{"compound": "Si(100)-2×1 with both atoms of every dimer capped by a single H", "system": "reaction Si-H* + SiHCl3 → Si-SiHCl2* + HCl (ligand exchange on a hydrogen-ended surface), 1.18 nm² supercell", "method": "rev-vdW-DF2//r²SCAN+rVV10", "remark": "not checked against measurements", "adsorption energy before reaction (negative if bound) [eV]": -0.29, "reaction energy from separated reactants to separated products [eV]": 0.50, "energy of the adsorbed products relative to the separated reactants, before desorption [eV]": 0.37, "energy required to desorb the gaseous product [eV]": 0.13}